DFT (r2SCAN) predicts that cubic Tb4RuGa12 (Im-3m, cubic) has a theoretical density of 8.31 g/cm^3, a decomposition energy (negative if stable) of 19 meV/atom and a total density of states (TDOS) at EF of 0.45 per eV per atom.
r2SCAN+rVV10 predicts that rhombohedral KUBr6 (R-3, rhombohedral) has a theoretical density of 4.63 g/cm^3, a decomposition energy (negative if stable) of -34 meV/atom and an E_coh per atom of 3.57 eV atom⁻¹.
r2SCAN+rVV10 gives chalcopyrite ZnSnAs2 a theoretical density of 5.55 g/cm^3, a decomposition energy (negative if stable) of -98 meV/atom and an E_coh per atom of 3.07 eV atom⁻¹. Experimentally, it has a density of 5.53 g/cm³ (chalcopyrite, pycnometric).
DFT (r2SCAN) predicts that cubic Mo24InSi7 (Im-3, cubic) has a theoretical density of 9.16 g/cm^3, a decomposition energy (negative if stable) of 24 meV/atom, an E_coh per atom of 5.59 eV atom⁻¹ and a total density of states (TDOS) at EF of 0.46 per eV per atom.